Simulation summary

Task: estimate the r²SCAN result for PtZnSb in F-43m.
Answer: states at the Fermi level per eV per atom of its element (Pt 5d) 0.21, states at the Fermi level per eV per atom of its element (Zn 3d) 0.012, states at the Fermi level per eV per atom of its element (Sb 5s) 0.027 and states at the Fermi level per eV per atom of its element (Sb 5p) 0.51

Task: estimate the r²SCAN result for RuAsP in Pmn21.
Answer: quadrupole coupling size (As) 140 MHz, highest NQR line (As) 77.6 MHz, field gradient Vzz (P) -7.86 ×10²¹ V/m² and field gradient's asymmetry (P) 0.33

Q: What does r²SCAN give for Ga₄La₃Ni₇ in C2/m, #12?
A: The absorption of a small sphere in water (400 to 700 nm) is 16 μm²/μm³ and the absorption of a small sphere in water (700 to 1350 nm) is 4.8 μm²/μm³.

Q: What does r²SCAN+rVV10 give for Cl₄CsRe in Ama2, #40?
A: The elastic constant (C44) is 7.7 GPa, the elastic constant (C55) is 5.5 GPa and the elastic constant (C66) is 7.7 GPa.

Task: estimate the r²SCAN+U+rVV10 shifted to the HSE06 gap result for Mn5FeO12 in C2/m.
Answer: refractive index at long wavelengths 2.53, electronic permittivity 6.40, refractive index at 589 nm 2.71, birefringence at long wavelengths 0.532, birefringence at 589 nm 0.617 and Abbe number 11

Q: What does r²SCAN+rVV10 give for Sb₄SeTe₂ in R-3m, #166?
A: The computed band gap is 0.00 eV.

Task: estimate the r²SCAN result for Sr2Au4In3Sn in P-4m2.
Answer: plasma frequency 4.72 eV, rms Fermi velocity 7.32 ×10⁵ m/s, resistivity times mean free path 16.8 ×10⁻¹⁶ Ω m², lowest plasma frequency 2.71 eV, highest plasma frequency 5.45 eV and resistivity times mean free path along best axis 12.5 ×10⁻¹⁶ Ω m²

Q: What does r²SCAN give for GaMg₂Sr in P4/nmm, #129?
A: The states at the Fermi level is 0.46 per eV per atom.

Task: estimate the r²SCAN result for SrAg6Sb2 in P4/mmm.
Answer: colour CIELAB (L*) 73, colour CIELAB (a*) -3, colour CIELAB (b*) -2 and colour CIELAB (C*) 4

Task: estimate the r²SCAN result for Cs₂F₆KLu in I4/m, #87.
Answer: electron effective mass 0.48 m_e

Q: What does r²SCAN+rVV10 give for BaBr₆Ce in Cc, #9?
A: The energy above hull is 52 meV/atom, the cohesive energy is 3.94 eV/atom and the density is 4.19 g/cm³.

Q: What does HSE06 give for Br₆MgSc₂ in C2/m, #12?
A: The sizes of the largest moments within atomic spheres (Sc) is 0.57 μB.

Q: What does r²SCAN+U shifted to the HSE06 gap give for SrV(PO4)2 in C2/m?
A: The refractive index at 589 nm (at 18° from c) is 1.81, the refractive index at 589 nm (nearly perpendicular to the ac plane) is 1.81 and the refractive index at 589 nm (at 21° from a) is 1.98.

Task: estimate the r²SCAN result for Ag₅F in Cm, #8.
Answer: field gradient Vzz (F) 3.46 ×10²¹ V/m² and field gradient's asymmetry (F) 0.72

Task: estimate the r²SCAN result for Ce₂S₅Th in Pnma, #62.
Answer: electrons per atom (filled shells, Ce 5d) 1.7, electrons per atom (filled shells, Ce 4f) 1.2, band centre from the valence band top (filled shells, Ce 4f) -0.33 eV, electrons per atom (filled shells, Th 6d) 2.3, electrons per atom (filled shells, Th 5f) 0.6 and band centre from the valence band top (filled shells, Th 5f) -2.37 eV

Q: What does r²SCAN+U+rVV10 give for C₂H₆NiO₆ in P2₁/c, #14?
A: The hole mass (along b) is 20 m_e and the hole mass (at 11° from c) is 27 m_e.